Calculated properties

compound, space group, theory, "E_mix (ref. GaN and InN, both F-43m) [meV atom⁻¹]"
InGaN2, P-4m2, N12, 50.53